| crystal | symmetry | functional | result |
|---|---|---|---|
| monoclinic As1 S2 | P2₁ | GW (G0W0 from r2SCAN) | computed bandgap 2.36 eV |
| hexagonal In3 La3 Pd1 Pt2 | P-62m | r2SCAN | average QTAIM charge of La 1.50 e; average QTAIM charge of Pd -1.10 e; average QTAIM charge of Pt -1.63 e; average QTAIM charge of In -0.05 e |